First-principles data

the reaction MoOCl4* → MoOCl3* + Cl* on Mo(110) precovered with 7.1 CH3 per nm², 1.12 nm² cell
functional: RPBE//rev-vdW-DF2
remark: the layer rearranges into a higher form than its reference, and a lower one may exist; the barrier may be too high, as the path starts above the reactants' lowest state
activation energy (E$_{a}$) relative to the adsorbed reactant state: 0.93 eV

reaction SiBr3Cl* → SiBr2Cl* + Br* on Si-terminated ZrSi2(021) (axes c < a < b)
functional: optB88-vdW//rev-vdW-DF2
remark: the same calculation in rev-vdW-DF2 missed its lab check
activation energy (E$_{a}$) relative to the adsorbed reactant state: 0.16 eV
transition-state energy relative to the gas-phase reactant: -0.44 eV